Calculated properties

crystal	symmetry	case	theory	remark	result
LaCuAl3	P4/nmm	(001) surface	r2SCAN meta-GGA	-	surface energy per unit area 0.61 J m-2
monoclinic Si4N5	C2/m	-	GGA-PBEsol	-	ΔEf -1.11 eV/atom
rhombohedral YInS2	R-3m	-	r2SCAN+rVV10	-	ΔEf -1.63 eV/atom
double perovskite Sr2CoNbO6	Fm-3m	-	r2SCAN meta-GGA	-	rigidity modulus 116 GPa; Young's modulus 288 GPa
orthorhombic Ti3O(201) slab	Pmma	-	r2SCAN meta-GGA	-	surface energy per unit area 2.38 J m-2
rhombohedral Y2Fe9Al8	R-3m	-	r2SCAN meta-GGA	-	density ρ 5.39 g/cm^3; energy above the convex hull of competing phases 10 meV atom⁻¹; cohesive energy (E_coh) 4.48 eV/atom; total DOS at the Fermi energy 0.38 per eV per atom
rhombohedral Cu2SeS(01-15) slab	R3m	-	r2SCAN meta-GGA	perhaps lowered by a distortion	surface energy per unit area 0.17 J m-2
monoclinic Hf4TaIr2Cu3Al2Sn3	C2	-	r2SCAN meta-GGA	-	ΔEf -0.50 eV/atom
monoclinic Lu2AgO3(OH)	P21/m	(001) slab, against: InP	HSE06, as a correction to r2SCAN	-	ionization energy (HSE06) 5.80 eV; electron affinity (EA) from the HSE06 hybrid functional 1.70 eV
triclinic Sr5PbIr4O18	P1	-	r2SCAN meta-GGA	-	ΔEf -1.73 eV/atom
tetragonal CaY4Sb4Te	I4/mmm	-	r2SCAN meta-GGA	-	density ρ 5.52 g/cm^3; energy above the convex hull of competing phases 22 meV atom⁻¹; cohesive energy (E_coh) 4.58 eV/atom; total DOS at the Fermi energy 0.08 per eV per atom
Ag23SbBAs7S32	Cm	-	r2SCANh	-	net magnetic moment μ 0.00 μB per atom